Calculated properties

Calculations on cubic PbFeO3 (space group Pm-3m, #221) with HSE12 yield a lowest optical-branch frequency at the BZ center (negative for an imaginary mode) of 30.85 cm⁻¹.
With HSE06, we obtain for tetragonal Fe2CoPtNi2 (space group P4mm, #99) (-2.4% biaxial strain in the (110) plane, other dimensions held) (remark: doubtful: it relaxed to a cell whose proportions differ from the given one's by over 8%) a net spin moment of 1.75 μ_B/atom.
With HSE06, we obtain for tetragonal CaFe2Si2 (space group I4/mmm, #139) (-1% uniaxial strain along [100]) a net spin moment of 1.10 μ_B/atom.
With HSE06, we obtain for Zr4NiSn (space group I422) (on the lattice of Zr4NiGe) a computed Eg of 0.00 eV.
With r2SCAN, we obtain for Pt5Li (space group P4/mmm) (remark: without LO-TO splitting) a top zone-centre optical mode of 424 cm⁻¹.
With r2SCAN, we obtain for Ta2CrMn2Fe (space group C2/m) (remark: doubtful; without LO-TO splitting) a top zone-centre optical mode of 396 cm⁻¹.
Calculations on rhombohedral CaPd2Sb (space group R-3m, #166) (on the lattice of SrPd2Sb) with PBEsol yield a resistivity–mean free path product in the basal plane of 11.29 10⁻¹⁶ Ω m² and a ρ0λ along c of 55.56 10⁻¹⁶ Ω m².
With r2SCAN, we obtain for Ge9C (space group R3m) (-1.6% uniaxial strain along [0001]) a lattice parameter along the a axis of 3.894 Å, a lattice constant c of 46.80 Å, a ρ of 5.396 g/cc, an avg. NN distance rNN of 2.308 Å, a minimum first-shell coordination distance d_min of Ge of 1.976 Å and a longest Ge–neighbour distance in the first coordination sphere of 2.427 Å.
Calculations on trigonal Hf3TaAl2C2 (space group P3m1, #156) with PET-MAD-S 1.6 (machine-learned potential) yield a C44 of 124.9 GPa, a Poisson's ratio (Voigt–Reuss–Hill average) of 0.182, a polycrystalline longitudinal sound velocity of 5.283 km s⁻¹, a polycrystalline transverse sound velocity of 3.292 km s⁻¹ and an elastic-constant Debye temperature TD of 430.4 K.
With PBEsol, we obtain for orthorhombic TiHf2 (space group Cmmm, #65) an average DOS within approximately ±0.2 eV of the Fermi level of 1.755 states/eV per atom.
With PBEsol, we obtain for monoclinic Sn2Si3C3 (space group Pm, #6) (+1% biaxial strain in the (100) plane) a lowest optical-branch frequency at the BZ center (negative for an imaginary mode) of 72.75 cm⁻¹.
With LDA, we obtain for CoIr2Si6 (space group P-3m1) an average DOS within approximately ±0.2 eV of the Fermi level of 0.323 states/eV per atom.